DFT results

Pb₄Mg₂Se₅Te [P3̄m1, #164] (ε_biax = +2.4% in the (112̄0) plane) was studied in DD-RSH-CAM, where its theoretical band gap equals 0.68 eV. Within DFT-HSE06, ZnAl₄Sb₄S [R3m, #160] (with the lattice vectors of ZnAl₄As₄S) is found to have a theoretical band gap of 0.81 eV. Within DFT-HSE06, Ba3Mg2Cu2Bi4 [P-3m1] is found to have a theoretical band gap of 0.48 eV. C₄H₁₀N₄O₂ [P2₁/c, #14] ([010]–[001] shear strain: +1.8%) was studied in SCAN0, where its theoretical band gap equals 6.74 eV. ScInCS [P2/m, #10] (+1.5% [001] uniaxial strain, lateral dimensions fixed) was studied in DFT-HSE06, where its theoretical band gap equals 0.00 eV. Within DD-r2SCANH, Cd₃ZnTe₄ [P4̄3m, #215] is found to have a theoretical band gap of 1.88 eV. RbKSc₂S₄ [P6̄m2, #187] was studied in DD-RSH-CAM, where its theoretical band gap equals 3.45 eV. Fr₄HgP₂ [R3̄m, #166] was studied in DD-RSH-CAM, where its theoretical band gap equals 1.31 eV.